{"compound": "SbScSe2Te", "space_group": "R3m", "method": "optB88-vdW", "hole eff. mass (directional harmonic avg.) [m0]": 0.258}
{"compound": "Pb3AsPO8", "space_group": "R3m", "method": "r2SCAN", "remark": "doubtful", "hole eff. mass (directional harmonic avg.) [m0]": 1.602}
{"compound": "Sr3HfZr2O9", "space_group": "Cmmm", "method": "PBEsol", "remark": "doubtful", "hole eff. mass (directional harmonic avg.) [m0]": 1.221}
{"compound": "Sr2H3I", "space_group": "P-3m1", "system": "+1% uniaxial deformation along [1-100]", "method": "PBE", "hole eff. mass (directional harmonic avg.) [m0]": 0.334, "strain energy per atom [meV per atom]": 0.261, "uniaxial tensile stress (negative in compression) [GPa]": 0.459}
{"compound": "ZrSiC2", "space_group": "P3m1", "method": "PW91", "remark": "doubtful", "hole eff. mass (directional harmonic avg.) [m0]": 3.746}
{"compound": "SnPI", "space_group": "Cm", "method": "LDA", "hole eff. mass (directional harmonic avg.) [m0]": 0.611}
{"compound": "Pb4SOSeTe", "space_group": "Pm", "method": "rev-vdW-DF2", "remark": "doubtful", "hole eff. mass (directional harmonic avg.) [m0]": 0.260}
{"compound": "K2TaSbO6", "space_group": "P4/mmm", "method": "PBE", "remark": "doubtful", "hole eff. mass (directional harmonic avg.) [m0]": 1.253}
{"compound": "CdZnTe2", "space_group": "Cm", "method": "PBEsol", "hole eff. mass (directional harmonic avg.) [m0]": 0.188}
{"compound": "CaSrTi2O6", "space_group": "Pmm2", "system": "on the lattice of CaSrHf2O6", "method": "r2SCAN+rVV10", "remark": "doubtful", "hole eff. mass (directional harmonic avg.) [m0]": 1.799}
{"compound": "MnPS3", "space_group": "C2/m", "system": "-0.75% uniaxial deformation along [010]", "method": "LDA", "remark": "doubtful", "hole eff. mass (directional harmonic avg.) [m0]": 1.044}
{"compound": "Zn2HfSiO6", "space_group": "R3", "method": "PBEsol", "hole eff. mass (directional harmonic avg.) [m0]": 1.271}